First-principles data

r²SCAN predicts that C trapped at a vacancy of Ni in Ni2Al3 (P-3m1) (remark: not checked against measurements) has a common logarithm of the vacancy content per matrix atom that puts half of the C in C–vacancy complexes at 100 °C of -15.6, a common logarithm of the vacancy content per matrix atom that puts half of the C in C–vacancy complexes at 400 °C of -8.8 and a common logarithm of the vacancy content per matrix atom that puts half of the C in C–vacancy complexes at 800 °C of -5.7. PBEsol on rescaled r2SCAN geometries predicts that C trapped at a vacancy of Si in RuSi (Pm-3m) (remark: not checked against measurements) has a common logarithm of the vacancy content per matrix atom that puts half of the C in C–vacancy complexes at 100 °C of -14.1, a common logarithm of the vacancy content per matrix atom that puts half of the C in C–vacancy complexes at 400 °C of -8.1 and a common logarithm of the vacancy content per matrix atom that puts half of the C in C–vacancy complexes at 800 °C of -5.3. RPBE on rescaled r2SCAN geometries gives one C atom captured by the Os monovacancy in cubic OsAl (#221) (remark: not checked against measurements) a common logarithm of the vacancy content per matrix atom that puts half of the C in C–vacancy complexes at 100 °C of -4.2, a common logarithm of the vacancy content per matrix atom that puts half of the C in C–vacancy complexes at 400 °C of -2.7 and a common logarithm of the vacancy content per matrix atom that puts half of the C in C–vacancy complexes at 800 °C of -2.0. PBEsol on rescaled r2SCAN geometries gives one C atom captured by the Al monovacancy in tetragonal TiAl (#123) (remark: not checked against measurements; run without spin, though r2SCAN would give the crystal moments) a common logarithm of the vacancy content per matrix atom that puts half of the C in C–vacancy complexes at 100 °C of -2.2, a common logarithm of the vacancy content per matrix atom that puts half of the C in C–vacancy complexes at 400 °C of -1.5 and a common logarithm of the vacancy content per matrix atom that puts half of the C in C–vacancy complexes at 800 °C of -1.2.